{"compound": "Zr4IrGa", "space_group": "I422", "method": "r²SCAN", "volume per atom [Å^3/atom]": 20}
{"compound": "Cs2Pu2HfSe6", "space_group": "C2/m", "method": "r2SCAN+rVV10", "volume per atom [Å^3/atom]": 34}
{"compound": "Ca2IrPt3Sn4", "space_group": "P-4m2", "method": "r²SCAN", "volume per atom [Å^3/atom]": 22}
{"compound": "RbSr2OsO5", "space_group": "Immm", "method": "r²SCAN", "volume per atom [Å^3/atom]": 15}
{"compound": "BaPdZn", "space_group": "P-6m2", "method": "r²SCAN", "volume per atom [Å^3/atom]": 27}
{"compound": "Zr2MnNi3", "space_group": "P6_3/mmc", "method": "r²SCAN", "volume per atom [Å^3/atom]": 14}
{"compound": "Sc8P3S4", "space_group": "C2/m", "method": "r²SCAN", "volume per atom [Å^3/atom]": 19}
{"compound": "LaPd8Cu4", "space_group": "I4/mmm", "method": "r²SCAN", "volume per atom [Å^3/atom]": 15}